First-principles data

monoclinic (P21/c) ZrO2 with Ga on 12.5% of the cation sites and F on 6.25% of the anion sites, stress-free, one quasi-random Zr28Ga4O60F4 cell by r2SCAN+rVV10 (remark: not checked against measurements) => energy relative to the polar Pca21 phase -25.4 meV per formula unit
Ru(cyclo[CCHCHCHCHCH]) adsorbed on Al-terminated RuAl(100) by optB88-vdW//rev-vdW-DF2 (remark: the same calculation in rev-vdW-DF2 missed its lab check) => formation energy (against Ru(s), CH4(g) and H2(g)) 6.68 eV
amorphous mixed oxide of indium, gallium and zinc in the atomic proportions 5:1:6, O atom (bonded to 1 Ga and 3 Zn; 2.72 Å from the defect) at an O vacancy (charge 0; the missing O was bonded to 2 In and 1 Ga; nearest metals Ga at 1.5 Å, In at 1.8 Å, Zn at 3.2 Å, In at 3.3 Å and Zn at 3.4 Å) by DFT (r2SCAN) (remark: not checked against measurements; a learned potential made the glass; includes a lasting rearrangement of the glass; with the core hole its sign may differ) => initial-state O 1s binding-energy shift (relative to its element's mean in the defect-free film) 0.08 eV, initial-state O 1s binding-energy shift (relative to the same atom without the defect) -0.20 eV
an isolated pair of neutral Ti and Sr atoms, lowest electronic state found, relative to the separate atoms by scalar-relativistic Hartree-Fock (remark: not checked against measurements) => interaction energy (0.6 Å apart) 844.7 eV, interaction energy (0.7 Å apart) 520.5 eV, interaction energy (0.8 Å apart) 327.5 eV, interaction energy (0.9 Å apart) 209.0 eV, interaction energy (1 Å apart) 136.9 eV, interaction energy (1.1 Å apart) 91.78 eV
the aqueous cleavage of the Si-O bond of SiH2(OSiH3)-OSiH3 (a cluster model of hydrogen silsesquioxane) by H3PO4, 3 further explicit waters, etchant at 1 mol/L, associative path by PBE0-D3(BJ)/SMD//B3LYP-D4 (remark: this method missed its lab check; in ωB97M-V/SMD it lies below a neighboring minimum, so is no barrier from that side) => Gibbs energy of the third transition state relative to the separated reactants (Si-O breaks, 25 °C) 54.5 kJ/mol
oxygen vacancy with 2 incorporated hydrogen atoms near the interface of amorphous Al2O3 on amorphous InGaZn4O7, 5.2 Å deep in a-Al2O3, measured from interface 1 by DFT (r2SCAN) (remark: one site in one model; a nearby site is lower; a lower state of another sort isn't counted; includes a wider rearrangement of the stack; a lower structure may be missing; not checked against measurements) => binding energy (positive if bound) relative to 2 free H atoms (charge +2 before and after) 4.55 eV
surface reaction SiHBr(ads) → SiBr(ads) + H(ads) on C49-TiSi2(021) with Si termination (lattice parameters a < c < b) by optB88-vdW//rev-vdW-DF2 (remark: the same calculation in rev-vdW-DF2 missed its lab check) => activation barrier from the adsorbed reactant 0.36 eV
OH-terminated amorphous SiO2 (4.1 OH nm⁻²), reaction O-H* + MoOF4 → O-MoOF3* + HF at a full inhibitor layer of bis(dimethylamino)dimethylsilane (bound by SiMe2(NMe2)2 + H* → SiC4H12N* + C2H7N; 2.1 per nm²), less one molecule per cell,, simulation cell cross-section 1.45 nm² by optB88-vdW//r2SCAN+rVV10 (remark: not checked against measurements; one patch of a glass that a learned potential made; the reference layer relaxed to a lower form; the slab has a lower form) => transition-state energy (relative to the separated reactants) -0.04 eV, shift of the transition-state energy by the inhibitor (inhibited less uninhibited surface, each at its best site) 0.49 eV, reaction energy (from the separated reactants to the adsorbed products) -0.29 eV, reaction energy (from the separated reactants to the separated products) 0.14 eV